Simulation summary

When substitutional nickel (Ni_Si) in elemental silicon (Si) (spin state with total moment 0 μB for defect charge 0 and 1 μB for defect charge -1) is calculated with HSE06 hybrid DFT (remark: the spin is unsure; the carrier changes its orbital on the way; such barriers missed their lab check, and real ones can be far lower), the nonradiative electron capture barrier in the Marcus approximation, charge state 0 before capture is 0.20 eV.